First-principles data

| compound | system | theory | Bader charge of O (one atom 4.1 Å from the defect's centre) [e] | Bader charge of O (mean over 2 atoms 4.2 Å from the defect's centre) [e] |
|---|---|---|---|---|
| low quartz (SiO2) | C substitutional on O neighboring a C substitutional on Si, in the q = 0 charge state | DFT-r2SCAN | -1.61 | -1.61 |